Calculated properties

initially bare W(110), after adsorbing 10.6 F per nm², 0.85 nm² cell by r2SCAN+rVV10 (remark: from a provisional projection) → ICOHP_avg,before of retained W–W back bonds for surface W that ends up bonded to 1 added F -2.60 eV, bond-averaged ICOHP for intact back bonds from surface W with 1 added F to neighboring W, after modification -2.58 eV